At the optB88-vdW level, NaAgP₄Bi₂Se₁₂ [P1, No. 1] (remark: doubtful: it includes the strain energy of another functional's geometry) shows an energy relative to the composition-weighted average of NaP₂BiSe₆ and AgP₂BiSe₆ in their P21 forms of 1.103 meV/atom.